Calculated properties

crystal; symmetry; case; method; remark; average electron effective mass [m0]
WMoO6 (tungsten molybdenum oxide); #63; Cmcm ordered phase, 100% dissimilar pairs; r2SCAN; doubtful; 0.27